First-principles data

We ran r2SCAN+D4 on tellurantimony (Sb₂Te₃) and found that its exfoliation energy is 16.5 meV Å⁻².